According to GW (G₀W₀@PBE), cubic potassium cadmium trifluoride (at 3 gigapascals) has a computed lowest direct band-gap energy E<sub>dir</sub> of 8.284 eV.